Computed values

orthorhombic lead chlorofluoride (Pnma) by DFT-r2SCAN -> nearest-neighbour Pb–F distance 2.41 Å, nearest-neighbour Pb–Cl distance 2.99 Å
orthorhombic CBTSe (I222) by r2SCAN+rVV10 -> nearest-neighbour Cu–Se distance 2.30 Å, nearest-neighbour Sn–Se distance 2.55 Å, nearest-neighbour Ba–Se distance 3.38 Å